Simulation summary

When substitutional Rh on the Ga site in wurtzite GaN (charge 0, spin 1, about C3v symmetry, nucleus: Ga with 4 N at 1.94 to 1.96 Å, 3.15 Å from the atom with the most spin, mean of 3 alike) is calculated with r²SCAN on HSE06 geometries (remark: the isotropic part lacks core polarization; in a test radical the isotropic part was over 25% off the all-electron value), the Fermi contact term for ⁶⁹Ga is -14.1 MHz and the ⁶⁹Ga anisotropic hyperfine parameter b (A∥ = a + 2b) is 0.69 MHz.
When the complex formed by substitutional S on the O site and substitutional Fe on the Ga site in monoclinic Ga2O3 (charge 0, spin 5/2, on the O site with 3 Ga at a mean 1.91 Å and the Ga site with 6 O at a mean 2.00 Å, about C1 symmetry, nucleus: Ga with 4 O at 1.83 to 1.86 Å, 3.35 Å from the atom with the most spin) is calculated with DD-PBE0 on HSE06 geometries (remark: the isotropic part lacks core polarization), the Fermi contact term for ⁶⁹Ga is 5.47 MHz and the ⁶⁹Ga anisotropic hyperfine parameter b (A∥ = a + 2b) is 0.70 MHz.
When the complex formed by substitutional Si on the Ga site and substitutional N on the As site in cubic GaAs (charge 0, spin 1/2, about Cs symmetry, nucleus: Ga with 1 N at 2.16 Å and 3 As at 2.50 to 2.51 Å, 3.34 Å from the atom with the most spin, mean of 2 alike) is calculated with DD-PBE0 on HSE06 geometries (remark: this charge is never the stable one; probably depends on the cell's size; the isotropic part lacks core polarization), the Fermi contact term for ⁶⁹Ga is 528 MHz and the ⁶⁹Ga anisotropic hyperfine parameter b (A∥ = a + 2b) is 6.39 MHz.
When the complex formed by substitutional S on the P site and substitutional N on the P site in zinc-blende GaP (charge 0, spin 1/2, about Cs symmetry, nucleus: Ga with 1 N at 2.05 Å, 2 P at 2.43 to 2.44 Å and 1 S at 2.59 Å, with the most spin) is calculated with HSE (remark: this charge is never the stable one; the isotropic part lacks core polarization), the Fermi contact term for ⁶⁹Ga is 2219 MHz and the ⁶⁹Ga anisotropic hyperfine parameter b (A∥ = a + 2b) is 17.5 MHz.
We ran r²SCAN on HSE06 geometries on Ga on Ti's site next to interstitial H in rutile TiO2 (space group P42/mnm) (charge -1, spin 1/2, about C1 symmetry, nucleus: Ga with 6 O at 1.94 to 2.03 Å, part of the defect, 3.5 Å from the atom with the most spin) (remark: the isotropic part lacks core polarization; in a test radical the isotropic part was over 25% off the all-electron value) and found that its Fermi contact term for ⁶⁹Ga is 1.65 MHz and its ⁶⁹Ga anisotropic hyperfine parameter b (A∥ = a + 2b) is 0.21 MHz.
When the complex formed by substitutional Zr on the Al site and substitutional Ga on the Al site in wurtzite AlN (charge 0, spin 1/2, about Cs symmetry, nucleus: Ga with 4 N at 1.92 to 1.96 Å, part of the defect, 3.32 Å from the atom with the most spin) is calculated with r²SCAN on HSE06 geometries (remark: the isotropic part lacks core polarization; in a test radical the isotropic part was over 25% off the all-electron value), the Fermi contact term for ⁶⁹Ga is 122 MHz and the ⁶⁹Ga anisotropic hyperfine parameter b (A∥ = a + 2b) is 4.40 MHz.
We ran r²SCAN on HSE06 geometries on the complex formed by substitutional Ga on the Si site and substitutional Ga on the Si site in zinc-blende Si0.5Ge0.5 (an ordered alloy, charge -1, spin 1/2, about C2v symmetry, nucleus: Ga with 4 Ge at 2.42 to 2.45 Å, part of the defect, 2.44 Å from the atom with the most spin, mean of 2 alike) (remark: the cell is far too small for this state; the isotropic part lacks core polarization; in a test radical the isotropic part was over 25% off the all-electron value) and found that its Fermi contact term for ⁶⁹Ga is -16.9 MHz and its ⁶⁹Ga anisotropic hyperfine parameter b (A∥ = a + 2b) is 16.1 MHz.
When Ga on Hf's site next to N on O's site in HfZrO4 (space group Pc) (polar orthorhombic phase, Hf and Zr in alternate (001) planes, charge +3, spin 1/2, on the O site with 1 Hf and 2 Zr at a mean 2.11 Å, about C1 symmetry, nucleus: Ga with 4 O at 1.84 to 1.97 Å and 1 N at 1.93 Å, part of the defect, 1.93 Å from the atom with the most spin) is calculated with HSE (remark: the isotropic part lacks core polarization), the Fermi contact term for ⁶⁹Ga is 147 MHz and the ⁶⁹Ga anisotropic hyperfine parameter b (A∥ = a + 2b) is 14.4 MHz.